First-principles data

r2SCAN ΔSCF on r2SCAN+rVV10 geometries predicts that a W atom (bonded to 6 Cl, and to Ir of the surface) of intact adsorbed WCl6 on clean (111) surface of iridium (coverage 0.98 × 10¹⁴ cm⁻²) (remark: its lab check passed, but had no case like this; its calibration, in a metal, may not carry over; at best metastable, as a reacted form is lower; less sure for a transition metal in a compound) has a BE(W 4f7/2) relative to the Fermi edge with single-line experimental calibration of 33.15 eV.